First-principles data

According to r²SCAN+U, PbCu6MnW8O32 (P1) has an incompressibility of 129 GPa. According to r²SCAN, CaRe9Ru50 (P-62m) has an incompressibility of 330 GPa. According to r²SCAN+rVV10, monoclinic BaHfN2 (P21/c) has an incompressibility of 69 GPa. At the r²SCAN level, monoclinic Tl2NbV5O16 (P21/m) shows an incompressibility of 24 GPa. At the r²SCAN level, La6Rh5 (P-31c) shows an incompressibility of 64 GPa. According to r²SCAN+rVV10, monoclinic Mg3In4Se9 (C2) has an incompressibility of 34 GPa. According to r²SCAN, trigonal Ti20PtCu16P24Te8 (P-3m1) has an incompressibility of 98 GPa. At the r²SCAN+U+rVV10 level, Cr9Si2O15(CH3)2(BO3) (P-1) shows an incompressibility of 51 GPa.